Q: What does r2SCAN give for Mn3Pd5 (space group Cmmm)?
A: The volume is 14.8 Å³ per atom.